First-principles data

r²SCAN predicts that vacancy-mediated titanium diffusion in WSi₂ in I4/mmm (replacing tungsten, with a tungsten-site vacancy as its partner) (remark: not checked against measurements; an upper bound; activation energies built on it missed their lab check) has a migration barrier within the (001) plane of 6.94 eV and a highest saddle-point energy for solute jumps, relative to the most stable solute–vacancy pair of 5.29 eV. PBEsol predicts that interstitial iron (Feᵢ) diffusion in monoclinic HfO₂ (path: the lowest for long-range travel within one plane, charge 0) (remark: not checked against measurements) has a migration barrier Em of 2.38 eV and an activation volume for migration (positive when the barrier increases with pressure) of 7.6 Å^3.